trigonal MoTiN2 (10-10) [P-3m1], slab thickness = 9.8 Å | LDA (remark: doubtful: it includes the strain energy of another functional's geometry) | surface energy: 2.37 J/m²
rhombohedral Sn2Pb3S2Se3 (11-20) [R3m], slab thickness = 6.3 Å | r2SCAN+rVV10+SOC (remark: doubtful: it includes the strain energy of another functional's geometry) | surface energy: 0.52 J/m²
rhombohedral FeCuSb (11-20) [R3m], slab thickness = 4.1 Å | HSE06 (remark: doubtful: it includes the strain energy of another functional's geometry) | surface energy: 0.77 J/m²
Ba2ZnAl [R3m], (11-20) surface, 4.5 Å film | PBEsol | surface energy: 0.55 J/m²
orthorhombic yttrium monoaluminate (010) [Pmc2_1], slab thickness = 11.3 Å | N12 (remark: doubtful: it includes the strain energy of another functional's geometry) | surface energy: 1.29 J/m²
monoclinic ZnAgNiLa2 (010) [P2_1/m], slab thickness = 4.5 Å | PBEsol | surface energy: 1.08 J/m²
tetragonal Nb2TaO6 (001) [P4_2/mnm], slab thickness = 17.5 Å | PET-OMat-S (machine-learned potential) | surface energy: 1.07 J/m²
Mo2SiGe3 [Cm], (010) surface, 8.2 Å film | r2SCAN | surface energy: 2.23 J/m²
La3P2 [R-3m], (11-20) surface, 4.1 Å film | r2SCAN | surface energy: 0.93 J/m²
trigonal HgCdS2 (11-20) [P3m1], slab thickness = 6.2 Å | PET-OMat-S (machine-learned potential) | surface energy: 0.24 J/m²
TaAs2 [I4/mmm], (101) surface, 9.5 Å film | LDA (remark: doubtful: it includes the strain energy of another functional's geometry) | surface energy: 1.01 J/m²
tetragonal ScLa4 (110) [I4/mmm], slab thickness = 7.7 Å | r2SCAN+SOC | surface energy: 0.81 J/m²